DFT results

* cubic BN in F-43m, B-site Si adjacent to a vacancy on the B sublattice, q = -2, point group Cs: PBEsol at r2SCAN's lattice shortest Si–N bond length at the defect 1.609 Å
* interstitial Sb atom in a-SiC:H with 42% H, q = -1, midgap Fermi level, mean over the most stable site in each supercell: HSE06 on r2SCAN geometries (remark: not checked against measurements; the glass is a bond-switching model) solution energy relative to a free Sb atom -0.04 eV